First-principles data

crystal; space group; system; functional; remark; result
Nb5Ga4; #193; geometry optimized at the r²SCAN level; LAK; -; average Fermi velocity 3.82 ×10⁵ m/s
InGaZnO4 with an amorphous structure; -; "Ga atom (bonded to 4 O; 3.86 Å from the defect) at an O vacancy (charge +2; the missing O was bonded to 1 Ga and 2 Zn; nearest metals Zn at 1.9 Å, Ga at 2.1 Å, Zn at 2.6 Å, Zn at 2.8 Å and Zn at 3.3 Å)"; HSE06 on r2SCAN geometries; "such values missed their lab check; a learned potential made the glass"; ⁷¹Ga quadrupole coupling C_Q (eQV_zz/h) -25.8 MHz
gas-phase reaction SnCl3(OEt) → SnCl3 + OEt; -; -; ωB97M(2)//PBE0-D3(BJ); not checked against measurements; bond dissociation energy at 298 K (as an enthalpy) 313.0 kJ mol⁻¹
a-InGaZnO (In:Ga:Zn = 5:1:6) with one O atom replaced by N; -; site: O, original bonds: O–Zn 1.90 Å, O–Zn 1.93 Å, O–In 2.09 Å; hybrid DFT (HSE06); "a learned potential made the glass; not checked against measurements, and a related check on crystals missed; the RPA puts such levels lower in energy; one site in one model"; transition level (+/-) below Ec 0.65 eV